Ca2Rh3Si5 (C2/c), (001) surface
functional: r2SCAN
surface energy γ: 1.2 J/m2

Ba2Ta2O7 (Cmcm)
functional: r2SCAN
modulus of rigidity: 67 GPa
elastic modulus (E): 167 GPa